HSE03 predicts that Sr7CaRu4Ga4 (space group R3m) has an atomic volume of 32.5 Å^3/atom.

r2SCAN+rVV10 gives the (100) surface plane of orthorhombic LuGaO3 (11.0 Å thick film) a theoretical min. direct gap of 3.106 eV.